formula  symmetry  method  result
LaPbSOCl  Pm  r2SCAN  harmonic mean of the directional hole effective masses 2.256 m0; maximum phonon frequency at Γ (simulation cell) 429.6 cm⁻¹
Ba$_{4}$Tl$_{3}$InBi$_{4}$  Cm  r2SCAN+D4  harmonic mean of the directional hole effective masses 0.403 m0